Simulation summary

(010)-oriented In2TiF6 surface (C2/m, No. 12), 11.3 Å thick film by HSE → electron affinity (EA) 4.2 eV
(010)-oriented Sn5Se6 surface (C2/m, No. 12), 6.1 Å thick film by HSE → work function φ 4.6 eV
Y5Sc3C2N2S4 (Cm, No. 8) by r²SCAN → calculated energy gap 0.0 eV
(100)-oriented MgZn2O3 surface (Pmn21, No. 31), 9.7 Å thick film by GGA-PBEsol → ionisation energy 5.7 eV
(100)-oriented CaAg4Zn2 surface (I4/mmm, No. 139), 10.4 Å thick film by GGA-PBEsol (remark: doubtful) → D(E) averaged from about 0.2 eV below to about 0.2 eV above EF 0.421 states/eV per atom
CdSnBiSb (I212121, No. 24) by r²SCAN → avg. distance from Sb to its 4 NNs 2.837 Å
Zn2SnGeN4 (Pmn21, No. 31) by GGA-PBEsol → absorption edge at α = 10 μm⁻¹ 2.779 eV, optical reflectivity at a wavelength of 589 nm 21.38 %, real part of the complex refractive index at 589 nm 2.673, extinction coefficient κ (λ = 589 nm) 0.330, real part of the complex refractive index at 193 nm 2.370, extinction coefficient κ (λ = 193 nm) 1.288
BaPt4Si4, slab cut parallel to the (100) plane, thickness ≈ 13 Å, indices referred to the ordered cell by mBEEF → D(E) averaged from about 0.2 eV below to about 0.2 eV above EF 0.316 states/eV per atom
AgCl4 (C2/m, No. 12) by SOGGA11 → calculated energy gap 0.0 eV
Cu2CdSiS4 (Pmn21, No. 31), Au substitutional on Si, substituted fraction x = 1/4 by HSE → calculated max. energy gap near EF 1.643 eV, calculated E_LUMO − E_HOMO 0.000 eV; vs expt.: undoped Cu2CdSiS4 (orthorhombic, Pmn21): band gap 2.45 eV
CaAgF4 (I41/a, No. 88) by SevenNet-0+D3(BJ) (machine-learned potential) → softest optical mode frequency at q = 0 (negative if unstable) 44.24 1/cm
NbS2Br2, I substituting for Br in a sheet, 1 in 12 by WC → calculated max. energy gap near EF 1.595 eV, calculated E_LUMO − E_HOMO 1.595 eV
(110)-oriented Zr4NbPd3 surface (P4/mmm, No. 123), 12.0 Å thick film by HSE → calculated energy gap 0.0 eV
Al6P3As2Sb (Cm, No. 8), neutral As-on-P antisite defect (site 2 of 3), 72-atom simulation cell by HSE → calculated max. energy gap near EF 1.458 eV, calculated E_LUMO − E_HOMO 1.458 eV
Nb2PtSi2 (P4/mbm, No. 127), Au substitutional on Pt, substituted fraction x = 1/6 by GGA-PBEsol → D(E) averaged from about 0.4 eV below to about 0.4 eV above EF 0.556 states/eV per atom
L10 NbIr, Cd substitutional on Ir, substituted fraction x = 1/16 by MACE-MPA-0 (machine-learned potential) → substitution energy 1.9 eV
VMoRu (P4/nmm), (100) surface, 6.0 Å film by HSE → work function φ 3.8 eV
InGa3Al2As6 (C2), (100) surface, 18.2 Å film by TASK → electron affinity (EA) 3.6 eV
La6Ge2AsTe3 (P-1, No. 2) by HSE12s → D(E) averaged from about 0.4 eV below to about 0.4 eV above EF 0.221 states/eV per atom
V2MoMn (Fm-3m, No. 225), Ti substitutional on vanadium, x_Ti = 12.5% by GGA-PBEsol → D(E) averaged from about 0.4 eV below to about 0.4 eV above EF 0.735 states/eV per atom
CaMg8Cu4 (C2/m, No. 12), neutral vacancy on the Mg sublattice (12-fold site), 26-atom simulation cell by GGA-PBEsol → D(E) averaged from about 0.4 eV below to about 0.4 eV above EF 0.430 states/eV per atom
(100)-oriented V5Ga3 surface (I-4m2, No. 119), 3.6 Å thick film by r2SCAN+SOC → D(E) averaged from about 0.2 eV below to about 0.2 eV above EF 0.775 states/eV per atom
(11-20)-oriented In4AlN2As3 surface (R3m, No. 160), 3.9 Å thick film by GGA-PBEsol → electron affinity (EA) 3.6 eV
(100)-oriented Pt4CuAl3 surface (Fmmm, No. 69), 9.9 Å thick film by HSE (remark: doubtful: it includes the strain energy of another functional's geometry) → E_surf 1.8 J/m2